Sr$_{2}$HgAsSb (Cmc2$_{1}$), (001) in-plane biaxial strain of +0.5%
functional: HSE06
longest Hg bond length in the first coordination shell: 3.016 Å
lattice strain Δd/d$_{0}$ of the (001) planes: -0.400 %

Hf$_{3}$CdHg$_{2}$Ga$_{6}$ (C2/m), P = 3 GPa
functional: r2SCAN
longest Hg bond length in the first coordination shell: 2.990 Å
volume strain ε$_{V}$: -2.567 %

Zn$_{3}$CdHgSeTe$_{4}$ (Pm), uniaxially strained by -3% along [010]
functional: r2SCAN
longest Hg bond length in the first coordination shell: 2.805 Å
average transverse strain: 0.925 %

Hg$_{3}$BiI$_{3}$ (Pm), uniaxially strained by -1.5% along [010]
functional: r2SCAN
longest Hg bond length in the first coordination shell: 3.189 Å
average transverse strain: 0.636 %